{"compound": "Ag5BiO4(1 0 -1) slab", "space_group": "P21/c, #14", "system": "half a plane of Ag termination above O, O, Ag2Bi, Ag2O4, Ag2Bi, O, O, 4 Ag and O", "method": "r²SCAN", "surface energy σ [J/m2]": 0.66}
{"compound": "Nb5Se4", "space_group": "I4/m", "system": "(110) surface, ending in Se over Nb", "method": "r²SCAN", "surface energy σ [J/m2]": 0.60}
{"compound": "NaIO2F2(1 1 1) slab", "space_group": "Cmcm, #63", "system": "half a plane of NaF2 termination above O", "method": "r²SCAN", "surface energy σ [J/m2]": 0.30}
{"compound": "SrMg2N2", "space_group": "P-3m1", "system": "(0001) surface, ending in Mg over N", "method": "r²SCAN", "surface energy σ [J/m2]": 1.06}
{"compound": "TiSn3O8", "space_group": "Immm", "system": "(010) surface, ending in 2 O over TiSn3O4", "method": "r²SCAN", "surface energy σ [J/m2]": 1.29}
{"compound": "Ti3GaC2 MAX phase(10-12) slab", "system": "half a plane of Ga2C2 termination above Ti", "method": "r²SCAN", "surface energy σ [J/m2]": 2.59}
{"compound": "Pd2CrO6(0 1 -1) slab", "space_group": "P-1, #2", "system": "3 O termination above Pd2Cr", "method": "r2SCAN+rVV10", "surface energy σ [J/m2]": 0.22}
{"compound": "SrGeO3(0 1 2) slab", "space_group": "P21/c, #14", "system": "O termination above 3 O", "method": "r²SCAN", "surface energy σ [J/m2]": 0.51}
{"compound": "MnCoGa(1 1 0) slab", "space_group": "I4mm, #107", "system": "MnCoGa termination above MnCoGa", "method": "r²SCAN", "surface energy σ [J/m2]": 1.57}
{"compound": "Zr3Al2(1 0 0) slab", "space_group": "P42/mnm, #136", "system": "half a plane of Zr termination above 2 Al", "method": "r²SCAN", "surface energy σ [J/m2]": 1.88}
{"compound": "15R-ZnS(11-20) slab", "space_group": "R3m, #160", "system": "ZnS termination above ZnS", "method": "r²SCAN", "surface energy σ [J/m2]": 0.51}
{"compound": "Sc5SiS5(0 1 0) slab", "space_group": "C2/m, #12", "system": "Sc5SiS5 termination above Sc5SiS5", "method": "r²SCAN", "surface energy σ [J/m2]": 0.63}